{"formula": "LaCoC", "sg": "P21/c", "case": "(010) surface, 9.3 Å film", "xc": "HSE12s+SOC", "remark": "doubtful: it includes the strain energy of another functional's geometry", "surface formation energy [J m-2]": 1.09}
{"formula": "Zr2Sn3Se10", "sg": "C2/m", "case": "sheet, 1 layer", "xc": "HSE06+D3", "ionization potential (IP) [eV]": 6.45}
{"formula": "NaAg4Cl5(100) slab", "sg": "I4/mmm", "case": "5.8 Å film", "xc": "PET-MAD-S 1.6+D3(BJ) (machine-learned potential)", "remark": "doubtful: the cells may differ in a second way, such as a distortion that only some of them made, so their differences needn't come from the stated change", "surface formation energy [J m-2]": 0.56}
{"formula": "Ge6SnTe8", "sg": "R-3", "case": "sheet, 2 layers", "xc": "HSE06", "calculated VBM–CBM gap [eV]": 0.43}
{"formula": "K2MgZrS4", "sg": "P2/m", "xc": "HSE06", "calculated VBM–CBM gap [eV]": 2.14}
{"formula": "Pt2B", "sg": "P63/mmc", "case": "chlorine replacing boron (ClB), 1 in 8", "xc": "HSE06", "substitution energy [eV]": 3.73}
{"formula": "CuZnAs(110) slab", "sg": "F-43m", "case": "8.1 Å film", "xc": "PBEsol", "electronic DOS in a window of about ±0.2 eV centered on the Fermi energy [states/eV per atom]": 0.205}
{"formula": "CePdSb(11-20) slab", "sg": "P63/mmc", "case": "9.1 Å film", "xc": "r2SCAN", "remark": "doubtful: it includes the strain energy of another functional's geometry", "surface formation energy [J m-2]": 1.18}
{"formula": "Sc2ZrN3", "sg": "P-3m1", "case": "lead replacing zirconium (PbZr), 1 in 4", "xc": "r2SCAN", "electronic DOS in a window of about ±0.4 eV centered on the Fermi energy [states/eV per atom]": 0.180}
{"formula": "silver indium selenide", "sg": "R-3m", "case": "bismuth replacing selenium (BiSe), 1 in 26", "xc": "LDA", "remark": "doubtful: it includes the strain energy of another functional's geometry", "substitution energy [eV]": 1.30}
{"formula": "Sr4RhAg2", "sg": "C2/m", "case": "(110) surface, 4.4 Å film", "xc": "HSE12", "electronic DOS in a window of about ±0.2 eV centered on the Fermi energy [states/eV per atom]": 0.367}
{"formula": "LaYAuZn", "sg": "F-43m", "xc": "r2SCAN", "electronic DOS in a window of about ±0.4 eV centered on the Fermi energy [states/eV per atom]": 0.794}
{"formula": "Ag2CdGeTe4", "sg": "I-42m", "case": "tin replacing germanium (SnGe), 1 in 4", "xc": "HISS", "calculated largest spacing between adjacent energy levels near the Fermi level [eV]": 0.922, "calculated HOMO-LUMO gap [eV]": 0.922}
{"formula": "ZrS3", "case": "sheet", "xc": "HSE06", "CBM depth below vacuum [eV]": 4.60}
{"formula": "TaWS2Se2", "sg": "R3m", "xc": "optB88-vdW", "electronic DOS in a window of about ±0.4 eV centered on the Fermi energy [states/eV per atom]": 0.369}
{"formula": "RaI4(100) slab", "sg": "P-1", "case": "5.8 Å film", "xc": "PBEsol", "mean NN distance [Å]": 3.089, "slab thickness d between the centres of the outermost atoms [Å]": 5.771, "smallest interatomic separation [Å]": 2.877}
{"formula": "V3Mo2Pd", "sg": "P4/mmm", "case": "neutral molybdenum-on-vanadium antisite defect (Mo_V) (next to 8 Mo and 6 V), 24-atom cell", "xc": "WC", "electronic DOS in a window of about ±0.4 eV centered on the Fermi energy [states/eV per atom]": 1.036}
{"formula": "YLu3S4Te2", "sg": "C2", "xc": "HLE17", "remark": "doubtful", "average electron effective mass [mₑ]": 0.75}
{"formula": "Cu4AgPd2In3Sn2", "sg": "Cm", "xc": "r2SCAN", "unit-cell parameter a [Å]": 7.553, "unit-cell parameter b [Å]": 4.385, "lattice parameter c [Å]": 14.09, "ρ [g cm⁻³]": 8.362, "mean NN distance [Å]": 2.565, "Ag–neighbour distance averaged over the 10 closest atoms [Å]": 2.874}
{"formula": "PtSeTe(010) slab", "sg": "P21/m", "case": "3.9 Å film", "xc": "PBEsol", "surface formation energy [J m-2]": 0.70}
{"formula": "Hf2WSi2", "sg": "P4/mbm", "case": "(100) surface, 13.2 Å film", "xc": "r2SCAN", "surface formation energy [J m-2]": 2.74}
{"formula": "PtV2Se6", "sg": "C2/m", "case": "sheet, 1 layer", "xc": "HSE06+D3(BJ)", "magnetic moment [μ_B/atom]": 0.25}
{"formula": "Zr5C4N", "sg": "Immm", "case": "(010) surface, 4.6 Å film", "xc": "PBEsol", "electron work function [eV]": 2.91}
{"formula": "Cs2PdI2Cl4(100) slab", "sg": "I4/mmm", "case": "12.1 Å film", "xc": "HISS", "CBM depth below vacuum [eV]": 5.20}
{"formula": "platinum", "sg": "I4/mmm", "case": "substitutional lutetium impurity (LuPt), 1 in 36", "xc": "PBEsol", "substitution energy [eV]": -3.80}
{"formula": "ScAlGe(100) slab", "sg": "P4/nmm", "case": "7.7 Å film", "xc": "HSE06", "electronic DOS in a window of about ±0.2 eV centered on the Fermi energy [states/eV per atom]": 0.450}
{"formula": "CsRbOsO4(100) slab", "sg": "I-4", "case": "13.2 Å film", "xc": "HSE06", "CBM depth below vacuum [eV]": 2.49}
{"formula": "C14 Laves phase YbCd2", "case": "neutral ytterbium-on-cadmium antisite defect (YbCd) (6-fold site), 36-atom cell, Yb-rich", "xc": "SevenNet-0 (machine-learned potential)", "ΔEf [eV]": -0.02}
{"formula": "germanium disulfide(100) slab", "sg": "Fdd2", "case": "6.4 Å film", "xc": "WC", "ionization potential (IP) [eV]": 5.34}
{"formula": "Ca2GeS4(001) slab", "sg": "Fddd", "case": "7.5 Å film", "xc": "PBEsol", "surface formation energy [J m-2]": 0.40}
{"formula": "Ta5Mo(10-10) slab", "sg": "P-3m1", "case": "12.0 Å film", "xc": "r2SCAN", "electron work function [eV]": 3.80}
{"formula": "HfTaS2Se2", "sg": "P3m1", "case": "chlorine replacing sulfur (ClS) (next to 3 Hf), 1 in 8", "xc": "optB88-vdW", "electronic DOS in a window of about ±0.4 eV centered on the Fermi energy [states/eV per atom]": 0.425}